DFT results

amorphous indium gallium zinc oxide with an atomic ratio of In:Ga:Zn = 2:1:1, O atom (bonded to 2 In and 2 Zn; 3.34 Å from the defect) at an O vacancy holding one H (charge +1; as H on metal; the missing O was bonded to 3 In and 1 Zn; nearest metals Zn at 1.9 Å, In at 2.1 Å, In at 2.5 Å, In at 2.6 Å and Zn at 3.5 Å) by r2SCAN (remark: such values missed their lab check; a learned potential made the glass) → C_Q(¹⁷O) -2.33 MHz, EFG asymmetry parameter η 0.65
amorphous In-Zn-O with In:Zn = 1:1, O atom (bonded to 3 In and 1 Zn at 2.00 to 2.23 Å), defect-free, melt-quenched sample 1 by r²SCAN with semicore states (remark: such values missed their lab check; a learned potential made the glass) → C_Q(¹⁷O) -1.84 MHz